| Compound | Space group | Case | Functional | Average volume per atom [Å3/atom] |
|---|---|---|---|---|
| C5 Ge2 Si4 Sn3 | Cm | under 1.5 GPa | PET-OMat-S (machine-learned potential) | 15.5 |